Formula & Space group & Functional & N(E) within ~0.4 eV of E_F [states/eV per atom] \\
\hline
Sn₂GeSi & Pmm2, #25 & r2SCAN & 0.065 \\